Calculated properties

Q: What does HSE06 give for the (010) surface of Ca<sub>2</sub>AlGeAs [P2<sub>1</sub>/m] (12.7-Å-thick slab)?
A: The mean nearest-neighbour (NN) spacing is 2.661 Å, the slab thickness d between the centres of the outermost atoms is 11.03 Å and the min. internuclear distance is 2.384 Å.

Task: estimate the PBEsol result for the (11-20) surface of TaVCrC<sub>2</sub> [R3m] (5.9-Å-thick slab).
Answer: mean nearest-neighbour (NN) spacing 1.961 Å, slab thickness d between the centres of the outermost atoms 4.575 Å and min. internuclear distance 1.831 Å

Q: What does r2SCAN give for the (001) surface of Ti<sub>2</sub>MoGe<sub>6</sub> [C222] (13.4-Å-thick slab)?
A: The mean nearest-neighbour (NN) spacing is 2.598 Å, the slab thickness d between the centres of the outermost atoms is 11.38 Å and the min. internuclear distance is 2.571 Å.

Q: What does r2SCAN give for the (110) surface of Mg<sub>4</sub>La<sub>2</sub>PtAg [Amm2] (5.8-Å-thick slab)?
A: The mean nearest-neighbour (NN) spacing is 2.781 Å, the slab thickness d between the centres of the outermost atoms is 5.614 Å and the min. internuclear distance is 2.581 Å.

Q: What does r2SCAN give for the (010) surface of Au<sub>3</sub>Sb<sub>2</sub> [Ibam] (11.3-Å-thick slab)?
A: The mean nearest-neighbour (NN) spacing is 2.741 Å, the slab thickness d between the centres of the outermost atoms is 8.937 Å and the min. internuclear distance is 2.685 Å.

Task: estimate the HSE06 result for the (100) surface of FrK2NbO4 [I-42m] (6.5 Å film).
Answer: mean nearest-neighbour (NN) spacing 2.170 Å, slab thickness d between the centres of the outermost atoms 4.882 Å and min. internuclear distance 1.823 Å

Q: What does HSE06 give for the (11-20) surface of CsTlO<sub>2</sub> [R-3m] (5.3-Å-thick slab)?
A: The mean nearest-neighbour (NN) spacing is 2.293 Å, the slab thickness d between the centres of the outermost atoms is 4.522 Å and the min. internuclear distance is 1.992 Å.

Q: What does HSE06 give for the (11-20) facet of KLi2LuSb2 (potassium lithium lutetium antimonide) [P-3m1, no. 164] (4.6 Å thick layer)?
A: The mean nearest-neighbour (NN) spacing is 2.953 Å, the slab thickness d between the centres of the outermost atoms is 3.969 Å and the min. internuclear distance is 2.781 Å.

Q: What does r2SCAN give for the (010) surface of Ca<sub>2</sub>RuSi<sub>2</sub> [C2/m] (4.3-Å-thick slab)?
A: The mean nearest-neighbour (NN) spacing is 2.533 Å, the slab thickness d between the centres of the outermost atoms is 3.151 Å and the min. internuclear distance is 2.247 Å.

Task: estimate the PBEsol result for a (100) film of PdAu (about 9 Å thick ({0001} on the underlying hexagonal axes), with Hg for the outermost Au) (remark: doubtful: the cells may differ in a second way, such as a distortion that only some of them made, so their differences needn't come from the stated change).
Answer: mean nearest-neighbour (NN) spacing 2.766 Å, thickness between the outermost atoms 7.769 Å and first-neighbor distance from a substitutional site to the film's host atoms 2.796 Å

Task: estimate the r2SCAN result for the (110) surface of TaVWSi<sub>6</sub> [Fmm2] (7.9-Å-thick slab).
Answer: mean nearest-neighbour (NN) spacing 2.448 Å, slab thickness d between the centres of the outermost atoms 7.469 Å and min. internuclear distance 2.288 Å

Q: What does r2SCAN give for the (110) surface of TaPt [Cmcm] (8.1-Å-thick slab)?
A: The mean nearest-neighbour (NN) spacing is 2.636 Å, the slab thickness d between the centres of the outermost atoms is 6.871 Å and the min. internuclear distance is 2.613 Å.